HSE06-D3(BJ)//r²SCAN+rVV10 with a CCSD(T) cluster correction run on a-SiO₂ surface, F surface density 4.1 nm⁻², etch step (*O)2SiF2 + Cl(g) → (*O)SiClF2 + *O• (Cl• breaking the Si-O back bond, from the Si side), site with one Si atom initially bonded to two F (1.56, 1.58 Å) and two O (1.60, 1.61 Å), 1.45 nm² surface cell (remark: this method missed its lab check on barriers; a lower path may exist; one patch of a glass that a learned potential made; one site of one small amorphous model; semilocal DFT tends to lower or remove radicals' barriers; the surface is metastable, as it has a lower form) finished: activation barrier (from the adsorbed state) = 2.23 eV, reverse barrier = 0.59 eV, overall barrier (largest rise from any state to a later one) = 2.23 eV
HSE06-D3(BJ)//r²SCAN+rVV10 run on otherwise H-saturated Ge(110), reaction SiCl3* + H* → SiCl2* + HCl(g) (elimination from an adsorbed fragment; the group's Cl leaves with the other site's H) at two bonded surface atoms (Ge-SiCl3 and Ge-H), surface cell area 1.36 nm² (remark: not checked against measurements; a state with two lone dangling bonds may have a lower, spin-polarized form) finished: activation barrier = 2.54 eV, overall barrier (largest rise from any state to a later one, desorption included) = 2.54 eV
rev-vdW-DF2//r²SCAN+rVV10 run on Si(100)-(2×1) saturated with coadsorbed NH₂ and H (one of each per dimer, NH₂ in a same-side arrangement along the row), etch step (*Si)2(*SiH)Si(NH2) + HBr(g) → (*Si)2(*SiH)SiBr + NH3(g) (HBr replacing NH2), 1.18 nm² supercell (remark: r2SCAN+rVV10 missed its lab check on barriers; a higher saddle may lie on the way; a lower path may exist; the saddle covers only a later part of the step) finished: activation barrier (from the adsorbed state) = 0.48 eV, transition-state energy (relative to the separated reactants) = -0.57 eV